Simulation summary

Ga on Hf's site near the interface of amorphous HfO2 on amorphous In3GaZn2O8, 1.9 Å into the amorphous HfO2 from interface 1, at a site bonded to 8 O / HISS (remark: one site in one model; includes a wider rearrangement of the stack; involves a charge at which the stack's own anions bond to each other; not converged with the cell's size; the same calculation in HSE06 missed its lab check) / (+1/-1) charge transition level above the VBM of amorphous In3GaZn2O8 1.91 eV
interstitial O near the interface of amorphous Al2O3 on amorphous In3GaZn2O8, 3.6 Å into the amorphous Al2O3 from interface 1, bonded to 1 Al + 1 In + 1 O at charge +1, bonded to 3 Al at charge -2 / r2SCAN (remark: one site in one model; a metastable level in HSE06; the glass itself may hold the carrier; not converged with the cell's size; the same calculation in HSE06 missed its lab check) / (0/-1) charge transition level above the VBM of amorphous In3GaZn2O8 0.75 eV / (-1/-2) charge transition level above the VBM of amorphous In3GaZn2O8 0.91 eV